Simulation summary

Compound & Space group & Case & Theory & Calculated band gap [eV] \\
\hline
Nb$_5$Cr intermetallic & Cmmm, #65 & -3.6% biaxial strain in the (010) plane, other dimensions held & HSE & 0.0 \\